DFT results

Crystal; System; Functional; Remark; Result
hydroxylated wurtzite ZnO(0001) with a bridging OH density of 5.6 × 10¹⁴ cm⁻²; "C atom (in C8H21N2Sn; bonded to 3 C and Sn) of the adsorbed product of the step O-H* + Sn(tBu)(NMe2)3 → O-Sn(tBu)(NMe2)2* + HNMe2, coverage 0.92 per nm²"; r²SCAN+rVV10; "the slab has an unscreened polarization field; the product may have lower forms"; "bond length C-C 1.53 Å; bond length C-Sn 2.21 Å; height above the adsorbate-free surface's top heavy atom 3.6 Å"
α-Al2O3; carbon incorporated on the oxygen sublattice next to carbon incorporated on the oxygen sublattice, charge 0, C1 symmetry; r²SCAN; -; "bond length C-C (at the defect) 1.439 Å; net spin moment 2 μB"
zinc-blende SiC; boron incorporated on the silicon sublattice next to antisite carbon on the silicon sublattice, 3C polytype, charge 0, Cs symmetry; PBEsol at r²SCAN's lattice; -; "bond length C-C (the shortest at the defect) 1.578 Å; mean distance from B to 3 C neighbours (for the defect's B) 1.651 Å"